First-principles data

Fe2CoNi4W in P4/mmm, superlattice, 2/2 stacking | DFT-LDA | magnetic moment 0.69 Bohr magnetons per atom
BaNiPdGa in P21/m, superlattice, 2/2 stacking | r2SCAN meta-GGA | average distance from Pd to its 6 nearest neighbors 2.605 angstrom | average distance from Ni to its 6 nearest neighbors 2.523 angstrom
V2CSn MAX phase in P63/mmc | DFT (PBEsol) | average DOS within approximately ±0.4 eV of the Fermi level 0.778 states/eV per atom
TbYCuInC in Pmmm, superlattice, 3/3 stacking | DFT (PBEsol) | calculated energy band gap 0.00 eV
AgCuCoSn in Pmmm | SevenNet-0 (machine-learned potential) (remark: doubtful: it relaxed to a cell whose proportions differ from the given one's by over 8%) | average volume per atom 15.5 Å^3/atom
TaWAs2 in P21/c, 2 + 2 superlattice | r2SCAN meta-GGA | average volume per atom 17.1 Å^3/atom
Pd5Pt5Ru2 in Pmma, superlattice, 2/2 stacking | SevenNet-0 (machine-learned potential) | average volume per atom 15.5 Å^3/atom
Ir2In3 in P-3m1 | RPA@r2SCAN | ΔHf -0.20 eV atom⁻¹
BaPt2CuAgAu in Pma2, superlattice, 2/2 stacking | PET-OMAD-S (machine-learned potential) | average volume per atom 19.4 Å^3/atom
LuScSe4 in P4/nmm, superlattice, 4/4 stacking | DFT (PBEsol) | ΔHf -1.42 eV atom⁻¹
ZrAuGa in P63/mmc | PET-OMAD-S (machine-learned potential) | ΔHf -0.64 eV atom⁻¹
Mo2IrCo in I4/mmm | PET-OMat-S (machine-learned potential) | ΔHf -0.14 eV atom⁻¹
La2Pd4Sb2AsP in P21/m, 2 + 2 superlattice | r2SCAN meta-GGA | calculated density 8.351 g cm⁻³ | average nearest-neighbour interatomic distance 2.689 angstrom | unit-cell parameter a 9.129 angstrom | unit-cell parameter b 4.563 angstrom | length of lattice vector c 10.05 angstrom | lattice angle β of the conventional cell 90.19 °
In2NbVO8 in C2/m, superlattice, 2/2 stacking | PBEsol+U | direction-averaged hole mass mh (harmonic mean) 1.828 mₑ
Hf4V in C2/m | PBEsol+DMFT | highest long-lived on-site d-electron moment in the paramagnetic (PM) phase 1.842 μ_B | instantaneous d-shell moment (maximum over sites) 2.493 μ_B
LiHg2InSe2S2 in P-4, 2 + 2 superlattice | r2SCAN meta-GGA | calculated energy band gap 1.02 eV
NbAgIrCu in Pmmm | r2SCAN meta-GGA | ΔHf 0.08 eV atom⁻¹
Pd5Sn in Cmmm | rMS-RPBEl | average DOS within approximately ±0.4 eV of the Fermi level 0.770 states/eV per atom
Zr3In in Pm-3n | HSE06 hybrid DFT | calculated energy band gap 0.00 eV
HfZrO4 (hafnium zirconate) in Pm, superlattice, 3/3 stacking | HLE17 (remark: doubtful) | CBM effective mass 1.60 mₑ
Co2TiSi2 in I4/mmm | PET-OMat-S (machine-learned potential) | polycrystalline shear modulus in the Voigt-Reuss-Hill approximation 74.62 GPa | Young's modulus E in the Hill approximation 195.9 GPa | elastic constant C11 248.8 GPa | elastic constant C12 135.7 GPa | elastic constant C13 124.8 GPa | elastic constant C33 302.1 GPa
Ca4Pt4AlCd in Pmmm, superlattice, 1/1 stacking | r2SCAN meta-GGA | calculated energy band gap 0.00 eV
HfTiRhAu3 in P4mm, 2 + 2 superlattice | DFT (PBEsol) | average DOS within approximately ±0.4 eV of the Fermi level 0.566 states/eV per atom
GeZrO3 in R3m | HSE06 hybrid DFT | calculated density 4.916 g cm⁻³ | average nearest-neighbour interatomic distance 1.974 angstrom | unit-cell parameter a 5.809 angstrom | length of lattice vector c 7.347 angstrom | average distance from Zr to its 6 nearest neighbors 2.121 angstrom